Calculated properties

Q: What does GGA-PBEsol give for AgMo3 (space group No. 10)?
A: The volume is 15.7 A^3/atom.

Q: What does r²SCAN give for AgCl4Cs5 (space group No. 139)?
A: The calculated lowest direct band-gap energy E_dir is 1.678 eV.

Q: What does r²SCAN give for BaLaTe2 (space group R-3m)?
A: The volume is 38.3 A^3/atom.

Task: estimate the TPSS result for CsBH4 (space group F-43m).
Answer: calculated lowest direct band-gap energy E_dir 6.266 eV

Q: What does DFT-LDA give for Cd4HgSe2Te3 (space group No. 44) (remark: doubtful: the gap is so narrow that the bands may be crossed or inverted)?
A: The calculated energy band gap is 0.06 eV.

Q: What does HSE give for V3Re5 (space group P4/mmm)?
A: The incompressibility is 343 GPa.

Q: What does HLE16 give for NaLiIn2Se4 (space group I-4)?
A: The calculated energy band gap is 2.36 eV.

Q: What does optPBE-vdW give for FeNiSi2Ti (space group No. 119)?
A: The volume is 13.2 A^3/atom.

Q: What does PET-MAD-S 1.6 (machine-learned potential) give for MgSSe2Zn2 (space group No. 71)?
A: The enthalpy of formation is -0.89 eV atom⁻¹.

Q: What does GGA-PBEsol give for NbCu (space group P4/mmm)?
A: The bulk resistivity at room temperature is 12.9 μΩ·cm.

Task: estimate the r²SCAN result for La2S2Te (space group No. 71).
Answer: average ε∞ 5.523 and directionally averaged long-wavelength refractive index 2.350

Task: estimate the r²SCAN result for BrF6K (space group No. 166).
Answer: enthalpy of formation -1.60 eV atom⁻¹

Task: estimate the GGA-PBEsol result for C2TaZr (space group No. 59).
Answer: enthalpy of formation -0.83 eV atom⁻¹

Q: What does GGA-PBEsol give for HfMoNiSi2 (space group No. 119) (remark: doubtful: the cell is unstable against strain in DFT)?
A: The single-crystal elastic constant C11 is 162.6 GPa, the single-crystal elastic constant C12 is 199.5 GPa, the single-crystal elastic constant C13 is 165.8 GPa, the single-crystal elastic constant C33 is 286.7 GPa and the single-crystal elastic constant C44 is 64.41 GPa.

Task: estimate the GGA-PBEsol result for BaNi2Si2 (space group No. 12).
Answer: enthalpy of formation -0.60 eV atom⁻¹

Task: estimate the r²SCAN result for ordered MoS1.75Te0.25 (space group No. 160).
Answer: enthalpy of formation -0.71 eV atom⁻¹